1. water-solvated [TiF$_3$(OH)(H$_2$O)$_2$] complex, distorted octahedral, singlet: ωB97M-V/SMD//B3LYP-D4 with no outer waters smallest Ti–F Wiberg bond index (WBI) 0.72, maximum Ti–F bond order (Wiberg) 0.77, WBI(Ti–OH) 1.06, minimum titanium–water Wiberg bond index 0.23, greatest Ti–O$_w$ Wiberg index among the water ligands 0.27